DFT results

Co2NiSi6 (space group P-3m1), +3.6% shear strain between [1-100] and [11-20] by DFT (PBE) => nearest-neighbor distance averaged over all atoms 2.298 Å, shortest Si–neighbor distance in the first coordination shell 2.284 Å, first-shell Si bond distance (max.) 2.734 Å
copper tungsten sulfide (Cu2WS4), two-dimensional crystal, +1% uniaxial strain in its plane, at right angles to a shortest lattice vector by DFT (PBEsol) => nearest-neighbor distance averaged over all atoms 2.253 Å, thickness between the outermost atoms 2.576 Å, shortest Cu–neighbor distance in the first coordination shell 2.303 Å, first-shell Cu bond distance (max.) 2.308 Å, transverse in-plane strain ε_trans -0.099 %
lithium nickel vanadate (LiNiVO4) (space group Cmcm), +5.4% shear strain between [010] and [100] by DFT (PBE) => nearest-neighbor distance averaged over all atoms 1.799 Å, shortest V–neighbor distance in the first coordination shell 1.698 Å, first-shell V bond distance (max.) 1.787 Å
tungsten disulfide (WS2), two-dimensional crystal by DFT (PBEsol) => nearest-neighbor distance averaged over all atoms 2.408 Å, thickness between the outermost atoms 3.481 Å, unit-cell parameter a 3.151 Å, b-axis length 5.658 Å, S-site bond length averaged over the 3 nearest neighbours 2.432 Å
K4CdP2 (space group R-3m), on the lattice of K4ZnP2 by DFT (PBE) => nearest-neighbor distance averaged over all atoms 2.882 Å, Cd-site bond length averaged over the 2 nearest neighbours 2.394 Å
Au2AgBi (space group P-6m2) by DFT (PBEsol) (remark: doubtful) => nearest-neighbor distance averaged over all atoms 2.763 Å, unit-cell parameter a 4.310 Å, c 5.559 Å
hafnium germanate (HfGeO4) (space group I-4m2), on the lattice of HfTiO4 by DFT (PBE) => nearest-neighbor distance averaged over all atoms 1.963 Å, Ge-site bond length averaged over the 6 nearest neighbours 1.967 Å
hexagonal sodium antimonide (space group P63/mmc), +1.6% biaxial strain in the (0001) plane, other dimensions held by DFT (PBEsol) => nearest-neighbor distance averaged over all atoms 3.128 Å, shortest Sb–neighbor distance in the first coordination shell 3.118 Å, first-shell Sb bond distance (max.) 3.500 Å